DFT results

Within r2SCAN, orthorhombic Cu₄Zn (Immm) (NSP calculation) is found to have an E_f of -0.05 eV/atom. Within PET-MAD, on structures that it relaxed and DFT didn't, the (1 0 0) monoclinic AgCu₂O₄ surface (C2/m) (remark: on (100), next to O) is found to have an E_ads(dissociated H₂, adjacent fragments, MLIP//MLIP) of -1.94 eV. monoclinic RbAl₆Si₂F₂₇ (C2) was studied in r2SCAN, where its E_f equals -3.69 eV/atom. Within r2SCAN+rVV10, against HSE06's band edges, N_O in ilmenite-type cadmium titanate is found to have a peak position of the acceptor luminescence band of 1.93 eV and a classical energy barrier to non-radiative capture at the defect of 0.94 eV. orthorhombic ordered In₀.₄Al₀.₆As (Pmn2₁) was studied in r2SCAN+rVV10, where its atomic volume equals 24.8 Å3/atom. Within HSE06, rhombohedral ordered Mg₀.₅Hg₀.₅Te (R3̄m) is found to have a computed VBM–CBM gap of 1.23 eV. CsNa2Hf6N9 (C2/m) was studied in r2SCAN, where its density equals 9.15 g/cm3, its decomposition energy (negative if stable) equals 66 meV per atom and its atomization energy per atom equals 6.21 eV/atom. Within r2SCAN, monoclinic Fe₂Cu (C2/m) is found to have an E_f of 0.03 eV/atom. the (1 0 0) orthorhombic IrPt₃Si₂ surface (Pmmm) was studied in r2SCAN, where its work function equals 5.14 eV. tetragonal CsAcTa₂O₇ (P4/mmm) was studied in r2SCAN, where its density equals 7.84 g/cm3, its decomposition energy (negative if stable) equals -6 meV per atom and its atomization energy per atom equals 6.87 eV/atom. Within r2SCAN+rVV10, the (011̄2) rhombohedral Cs₄Mg₃GeI₁₂ surface (R3̄m) is found to have an ionisation energy of 5.64 eV. cubic InAs₃O₆ (P4₃32) was studied in a learned potential, on a structure that the potential relaxed and DFT didn't, where its V_MLIP (MLIP-relaxed geometry, not DFT-relaxed) equals 13.96 Å3/atom, its E_f (MLIP energy and geometry, not DFT-relaxed) equals -1.346 eV/atom and its ΔE_MLIP vs. competing phases (MLIP-relaxed, not DFT-relaxed) equals 169 meV per atom. Within r2SCAN+rVV10, the (01-1) surface of MoZn4In7Sn4Sb15Br (P1) is found to have a surface energy γ of 0.60 J m⁻². Within HSE06, HfTiF6 (Fm-3m) is found to have a computed minimum direct band gap of 2.62 eV and a computed band gap with SOC of 2.45 eV. rhombohedral KScTe₂ (R3̄m) was studied in r2SCAN, where its E_f equals -1.49 eV/atom. Within r2SCAN, wurtz-stannite Li₂CdGeO₄ is found to have a magnetic moment of 0.00 μB per atom.